We ran GGA-PBEsol on Ru substituting for Ti in beta-Al2TiO5 in Cmcm (25% Ru) (remark: doubtful: the cell isn't fully relaxed) and found that its net spin moment of the cell is 2 μB and its largest spin moment on one atom is 1.146 μB.